Calculated properties

AlO4SiTl in R3c, temperature: 300 by Boltzmann equation in r2SCAN → mean lattice thermal conductivity at 300 K by the Boltzmann equation in r2SCAN 1.69 W/(m K), lattice thermal conductivity in its worst direction at 300 K by the Boltzmann equation in r2SCAN 1.58 W/(m K), ratio of the best direction's lattice thermal conductivity to the worst's at 300 K by the Boltzmann equation in r2SCAN 1.20, mean width of the phonons, as a share of their frequency, in r2SCAN at 300 K 3.2 %, share of the lattice thermal conductivity that is tunnelling between modes at 300 K by the Boltzmann equation in r2SCAN 27.53 %
Ca4MgRu in F-43m by r2SCAN, from the optical spectrum → plasma energy of the free electrons 1.42 eV
Al5CsMg6Te14 in P1 by r2SCAN, static, by perturbation theory → static d for like polarisations in the best direction 21.69 pm/V, powder's static d 14.83 pm/V
Al5Ti in P6322 by DFT (r2SCAN) → net magnetic moment 0.23 μB per atom
AsFeP(110) slab in Pmn21, no spin by DFT (r2SCAN) → surface energy 1.54 J/m²
Ag2NbSe4Tl in I-42m by HSE06+D3 → theoretical least direct gap 0.76 eV, theoretical band gap with spin-orbit coupling 0.75 eV, density 6.28 g/cm³, energy above competing phases 145 meV/atom
NiSnTh in Pnma by DFT (r2SCAN) → free path beyond which half of the heat is carried at 300 K by the Boltzmann equation in r2SCAN 18.1 nm, share of the heat-carrying phonons' scattering that is by four-phonon collisions at 300 K by the Boltzmann equation in r2SCAN 18.4 %
N2Y3 in R-3m by r2SCAN+rVV10 (remark: the magnetic order is undecided) → largest atomic moment 0.10 μB, magnetisation 0.02 T, size of the spin polarisation at Fermi level 8 %, lead of parallel spins over the best other order 2 meV per magnetic atom
B4MgNb(111) slab in Pmma by DFT (r2SCAN) → surface energy 2.66 J/m²
AlO5ScZn2 in P63/mmc by DFT (r2SCAN) → shear modulus 65 GPa, Young's modulus 174 GPa
DyHf4Hg5 in Cmmm by r2SCAN, with independent particles → film's extinction coefficient k at 193 nm 1.81, film's refractive index n at 193 nm 1.27, thickness for an optical density of 3 at 193 nm 61 nm
AlAs4Ca4Li in P21 by DFT (r2SCAN) → density 3.39 g/cm³, energy above competing phases -1 meV/atom, cohesive energy 3.76 eV/atom
boron monophosphide in P63mc by hybrid DFT (HSE06) → net magnetic moment 0.00 μB per atom
Ge12In4K4Si7 in P-43n, temperature: 300 by Boltzmann equation in PET-MAD, on a structure that the potential relaxed and DFT didn't → share of the lattice thermal conductivity that is tunnelling between modes at 300 K by the Boltzmann equation in a learned potential 13.27 %, share of the heat-carrying phonons' scattering that is by four-phonon collisions at 300 K by the Boltzmann equation in a learned potential 10.7 %, free path beyond which half of the heat is carried at 300 K by the Boltzmann equation in a learned potential 62.1 nm, lattice thermal conductivity along a at 300 K by the Boltzmann equation in a learned potential 1.65 W/(m K), lattice thermal conductivity along b at 300 K by the Boltzmann equation in a learned potential 1.65 W/(m K), lattice thermal conductivity along c at 300 K by the Boltzmann equation in a learned potential 1.65 W/(m K)
Ba11O33Sb6Zr5 in R3m by r2SCAN with independent particles and HSE06's gap, at 589 nm → birefringence at 589 nm, if that lies below the direct gap 0.046, refractive index at 589 nm, if that lies below the direct gap 2.24
GaTe6Y3 in Cmc21, temperature: 300 by derived from AMSET without the carriers' screening of phonons (r2SCAN's bands fitted to HSE06's, with spin-orbit coupling), and from the phonons' Boltzmann equation (r2SCAN) → peak figure of merit with holes at 900 K for the lattice scaled from 300 K 0.85